vacancy-ordered double perovskite K2TiCl6 in Fm-3m by r2SCAN+rVV10 -> formation energy -2.15 eV/atom; vs experiment: formation enthalpy = -1747 kJ/mol
Na2PdO2 in Immm by DFT-r2SCAN -> formation energy -1.24 eV/atom
Ca(SCN)2 in C2/c by r2SCAN+rVV10 -> formation energy -0.54 eV/atom
CaB6 in Pm-3m by DFT-r2SCAN -> formation energy -0.48 eV/atom; vs experiment: formation enthalpy = -28.6 kcal/mol, or -0.177 eV/atom (298 K)
CsNi3As3 in P63/m by r2SCAN+rVV10 -> formation energy -0.35 eV/atom
W2Os2Al11 in P-1 by DFT-r2SCAN -> formation energy -0.31 eV/atom
MgV3N4 in R-3m by DFT-r2SCAN -> formation energy -1.21 eV/atom
LiBeGe in P-6m2 by DFT-PBE -> formation energy -0.08 eV/atom
CeOsPN in P4/nmm by DFT-r2SCAN -> formation energy -1.18 eV/atom
PtRhSI5 in P-1 by r2SCAN+rVV10 -> formation energy -0.28 eV/atom
Mg3InSb3 in P2/m by DFT-r2SCAN -> formation energy -0.38 eV/atom
CaMg4In5 in P4/m by DFT-r2SCAN -> formation energy -0.23 eV/atom